DFT results

| crystal | symmetry | system | method | result |
|---|---|---|---|---|
| AlIn3As4(11-20) slab | P3m1, No. 156 | 8.4 Å thick film | PET-OMAD-S (machine-learned potential) | γ_surf 0.5 J m-2 |
| Cu4PdMn | F-43m, No. 216 | neutral manganese antisite on the palladium site (Mn(Pd)), 24-atom supercell, referenced to the pure elements | r2SCAN | E_f 0.6 eV |
| In2Ba2O5 | C2/m, No. 12 | potassium atom occupying a barium lattice site (K(Ba)), 25% K-doped | PBEsol+SOC | total spin moment ms of the cell 0.999 μ_B; largest local magnetic moment (spin contribution) 0.422 μ_B; magnitude of the largest atomic orbital magnetic moment 0.001 μ_B |
| Zn2Er | Imma, No. 74 | - | r2SCAN | calculated band gap Eg 0.0 eV |